First-principles data

When D022 Pd<sub>3</sub>In is calculated with MS-B86bl, the cell volume per atom is 15.9 Å³ per atom.

When TaNb<sub>6</sub>Co<sub>6</sub> (#166) is calculated with SevenNet-l3i5 (machine-learned potential), the cell volume per atom is 14.5 Å³ per atom.

We ran GGA-PBEsol on In<sub>3</sub>AlN<sub>2</sub>As<sub>2</sub> (#156) and found that its cell volume per atom is 19.7 Å³ per atom.

When TaFeNi2 (Amm2) is calculated with EAM (force field), the cell volume per atom is 12.0 Å³ per atom.

We ran LAK on KBa<sub>2</sub>BiO<sub>5</sub> (#71) (-1.5% biaxial strain in the (010) plane) and found that its cell volume per atom is 19.0 Å³ per atom.

When FeI<sub>3</sub> (#148) is calculated with vdW-DF-cx, the cell volume per atom is 32.3 Å³ per atom.

When PbGe3Si14C2 (Pm) (-2% biaxial strain in the (100) plane) is calculated with r²SCAN, the cell volume per atom is 18.9 Å³ per atom.

When Co<sub>4</sub>InNi (#187) is calculated with PET-OMat-S (machine-learned potential), the cell volume per atom is 12.8 Å³ per atom.